* Sr3CaCu4O8 (Pmmm): r2SCAN shifted to the HSE06 gap refractive index at 589 nm (along a) 1.99, refractive index at 589 nm (along b) 3.26, refractive index at 589 nm (along c) 3.26
* Mn4SiO4(TeO3)Cl2 (P2_1/m): r2SCAN+U+rVV10 shifted to the HSE06 gap refractive index at 589 nm (along b) 1.92, refractive index at 589 nm (at 23° from c) 1.93, refractive index at 589 nm (at 19° from a) 2.01
* Ca3Al2N4 (P2_12_12_1): r2SCAN shifted to the HSE06 gap refractive index at 589 nm (along a) 2.31, refractive index at 589 nm (along b) 2.29, refractive index at 589 nm (along c) 2.28
* K3Ca2TcO6 (C2/m): r2SCAN shifted to the HSE06 gap refractive index at 589 nm (along b) 0.08, refractive index at 589 nm (at 16° from a) 1.78, refractive index at 589 nm (at 34° from c) 1.98
* Li4Dy3ScSe8 (R-3m): r2SCAN shifted to the HSE06 gap refractive index at 589 nm (across c) 2.77, refractive index at 589 nm (along c) 2.59
* C26H18Br4CuN4O2 (P-1): r2SCAN+rVV10 shifted to the HSE06 gap refractive index at 589 nm (at 53° from b) 1.68, refractive index at 589 nm (at 39° from c) 1.96, refractive index at 589 nm (at 26° from a) 2.40
* Tl(IO3)3 (R-3): r2SCAN+rVV10 shifted to the HSE06 gap refractive index at 589 nm (across c) 2.22, refractive index at 589 nm (along c) 2.10
* FrK2Ag3Sb2 (R-3m): r2SCAN+rVV10 shifted to the HSE06 gap refractive index at 589 nm (across c) 3.91, refractive index at 589 nm (along c) 3.94
* RbCaP3O9 (P-6c2): r2SCAN shifted to the HSE06 gap refractive index at 589 nm (across c) 1.52, refractive index at 589 nm (along c) 1.55
* TlOF (thallium(III) oxyfluoride) (Pnma): r2SCAN shifted to the HSE06 gap refractive index at 589 nm (along a) 2.42, refractive index at 589 nm (along b) 2.47, refractive index at 589 nm (along c) 2.37
* BaCo2O4 (Pmmn): r2SCAN+U shifted to the HSE06 gap refractive index at 589 nm (along a) 2.32, refractive index at 589 nm (along b) 2.22, refractive index at 589 nm (along c) 2.34
* Li2RaSe2 (I4/mmm): r2SCAN shifted to the HSE06 gap refractive index at 589 nm (across c) 2.33, refractive index at 589 nm (along c) 2.35